freestanding (001)-oriented HfO<sub>2</sub> thin film 6 cation layers thick, cut from the ferroelectric orthorhombic Pca2_1 phase, polar axis c, with 1 × (3 O replaced by 2 N) on each face per 26 Å² cell, faces named by its polarization as cut by one-shot HSE06 on r²SCAN+rVV10 orbitals and geometries (remark: not checked against measurements) → relative energy of the parent bulk polymorph, referenced to bulk monoclinic P21/c 71.9 meV per cation
freestanding (001)-oriented ZrO<sub>2</sub> thin film 4 cation layers thick, cut from the ferroelectric orthorhombic Pca2_1 phase, polar c axis, 2 O replaced by 2 F apiece on each surface per 27 Å² cell, faces labeled by the as-cut polarization by one-shot HSE06 on r²SCAN+rVV10 orbitals and geometries (remark: not checked against measurements) → relative energy of the parent bulk polymorph, referenced to bulk monoclinic P21/c 62.4 meV per cation
unsupported (112) nanosheet comprising 8 cationic layers of t-Hf<sub>0.5</sub>Zr<sub>0.5</sub>O<sub>2</sub> (P42/nmc), indices defined for lattice constants 3.6, 3.6, 5.2 Å, hafnium and zirconium occupying alternate planes, double-sided adsorption with 3 H<sub>2</sub>O per side in a 37 Å² cell by r²SCAN+rVV10 (remark: not checked against measurements) → relative energy of the parent bulk polymorph, referenced to bulk monoclinic P21/c 94.9 meV per cation